According to r²SCAN on r²SCAN+rVV10 geometries, a C atom (in C5H7O2; bonded to 3 H and C; C-C 1.50 Å) of reacted acetylacetone (enol) (split into C5H7O2 (on Hf) and H (on O)) on (-111)-oriented monoclinic HfO2 with a hydroxylated surface holding 2.3 terminal OH, 2.3 bridged OH and 2.3 H2O per square nanometre (0.76 nm⁻² coverage) (remark: other products may be lower) has a Bader effective charge of carbon in the ground state of -0.06 e, a final-state partial charge on C from Bader analysis, including the charge of the core hole of -1.13 e and a Bader electrons gained by the adsorbate upon core-hole creation (overestimates the charge transfer) of 0.10.
According to r²SCAN on r²SCAN+rVV10 geometries, a surface C atom (bonded to 3 H, and to C of the adsorbate; 0.1 Å above the adsorbate-free surface's top heavy atom) beside reacted CF3COOH (turned into C3H4F3O2 (with CH3 from the slab, on Si)) on amorphous SiO2 with 2.1 OSiMe3 and 2.1 OH per nm² (coverage 0.69 per nm²) (remark: one small patch, and a learned potential made the glass; the surface is metastable, as it has a lower form; other products may be lower) has a Bader effective charge of carbon in the ground state of -0.03 e and a final-state partial charge on C from Bader analysis, including the charge of the core hole of -1.10 e.
According to r²SCAN on r²SCAN+rVV10 geometries, a C atom (bonded to 2 H and C, and to O of the surface) of intact adsorbed C2H4 on hydroxylated wz-ZnO(0001) (5.6 μ-OH nm⁻²) (0.92 nm⁻² coverage) (remark: the slab has an unscreened polarization field; a bond of the surface opens) has a Bader effective charge of carbon in the ground state of 0.49 e, a final-state partial charge on C from Bader analysis, including the charge of the core hole of -0.59 e and a Bader electrons gained by the adsorbate upon core-hole creation (overestimates the charge transfer) of 0.68.